DFT results

Within r²SCAN+U, Ag$_{2}$MgMnO$_{4}$ (space group P2/m) (at 600 K) is found to have a phonon frequency below which 50% of the heat is carried of 95 cm-1 and a phonon frequency below which 90% of the heat is carried of 315 cm-1.

MgBe$_{2}$Se$_{3}$ (space group Cc) was studied in r2SCAN meta-GGA (remark: signs depend on the cell's orientation), where its piezoelectric strain coefficient d$_{31}$ equals -0.1 pC/N, its piezoelectric strain coefficient d$_{32}$ equals -0.2 pC/N, its piezoelectric strain coefficient d$_{33}$ equals 0.0 pC/N and its piezoelectric strain coefficient d$_{35}$ equals -1.5 pC/N.

Within r²SCAN and HSE06, IrO6Sr2Zn (space group I4/m, No. 87) is found to have a frequency ω of the strongest infrared-active mode of 619 cm-1, an integrated molar absorption coefficient of the strongest IR band of 3369 km/mol, a total infrared intensity of 10150 km/mol and a frequency of the highest polar LO mode of 742 cm-1.

Within r2SCAN meta-GGA, olivine-type LiInGeO$_{4}$ (at 300 K) is found to have an a-axis lattice thermal conductivity of 2.5 W m-1 K-1, a κ$_{lat}$ (b axis) of 3.8 W m-1 K-1 and a c-axis lattice thermal conductivity of 3.4 W m-1 K-1.

Within r2SCAN meta-GGA, AuCd-type MoIr (remark: without LO-TO splitting) is found to have a highest optical phonon frequency at Γ of 221 cm-1.

Zn2GeSiP4 (space group I-4) was studied in r2SCAN meta-GGA, where its frequency of the highest polar LO mode equals 487 cm-1.

Electrons in LaCuOTe (space group P4/nmm) was studied in r²SCAN+SOC, where its absolute Seebeck coefficient S(T = 300 K) at doping level N = 1e+18 cm⁻³ equals -424 uV/K, its absolute Seebeck coefficient S(T = 300 K) at doping level N = 1e+19 cm⁻³ equals -232 uV/K, its absolute Seebeck coefficient S(T = 300 K) at doping level N = 1e+20 cm⁻³ equals -80 uV/K and its absolute Seebeck coefficient S(T = 300 K) at doping level N = 1e+21 cm⁻³ equals -61 uV/K.

B4CuO10Tm2 (space group P21/c, No. 14) was studied in r²SCAN and HSE06, where its frequency ω of the strongest infrared-active mode equals 1124 cm-1, its integrated molar absorption coefficient of the strongest IR band equals 3659 km/mol, its total infrared intensity equals 15336 km/mol and its frequency of the highest polar LO mode equals 1303 cm-1.